Simulation summary

[r2SCAN+rVV10] KYCu2Sb2 (P-3m1): interband ε2 (3 eV) = 9.2, interband ε2 (5 eV) = 8.1
[r2SCAN+rVV10] Cs3Hg2SnBr9 (P-3m1): interband ε2 (3 eV) = 1.9, interband ε2 (5 eV) = 2.4
[r²SCAN] Sc4Ni2PdIn (R-3m): interband ε2 (3 eV) = 9.5, interband ε2 (5 eV) = 9.5
[r²SCAN] Ba2AgAu2 (C2/m): interband ε2 (0.5 eV) = 52, interband ε2 (0.75 eV) = 37, interband ε2 (1 eV) = 24, interband ε2 (1.25 eV) = 19, interband ε2 (1.5 eV) = 17, interband ε2 (2 eV) = 11
[r²SCAN] Y3Mg3CuZn2 (P-62m, #189): interband ε2 (0.5 eV) = 70, interband ε2 (0.75 eV) = 38, interband ε2 (1 eV) = 28, interband ε2 (1.25 eV) = 26, interband ε2 (1.5 eV) = 25, interband ε2 (2 eV) = 16
[r²SCAN] ScTaAl2 (Pmmm, #47): interband ε2 (0.5 eV) = 48, interband ε2 (0.75 eV) = 38, interband ε2 (1 eV) = 32, interband ε2 (1.25 eV) = 28, interband ε2 (1.5 eV) = 22, interband ε2 (2 eV) = 17
[r²SCAN] MgMn4S8 (F-43m): interband ε2 (0.5 eV) = 29, interband ε2 (0.75 eV) = 13, interband ε2 (1 eV) = 5.5, interband ε2 (1.25 eV) = 3.6, interband ε2 (1.5 eV) = 6.4, interband ε2 (2 eV) = 7.0
[r²SCAN] PdAuGa2 (P2_1/m, #11): interband ε2 (3 eV) = 11, interband ε2 (5 eV) = 7.3